DFT results

- bare rutile TiO2(110), reaction H2 → H* + H* (dissociative adsorption), surface supercell of 1.15 nm²: r²SCAN+rVV10 (remark: a product with both H on O may be much lower; sensitive to the slab's thickness) length of the new H-O bond in the product 0.97 Å, length of the new H-Ti bond in the product 1.71 Å